Simulation summary

crystal; space group; theory; polycrystalline longitudinal sound velocity [km s⁻¹]; aggregate shear-wave velocity VS [km s⁻¹]; Debye temperature ΘD from the average sound velocity [K]; observed
PdNi; P-6m2; GGA-PBE; 4.832; 2.223; 313.7; -
diamond cubic elemental silicon; Fd-3m; SCAN; 9.144; 5.529; 670.6; longitudinal speed of sound = 9.04 km/s, transverse speed of sound = 5.344 km/s (cubic, 0 K), Debye temperature = 630 K (approximate value)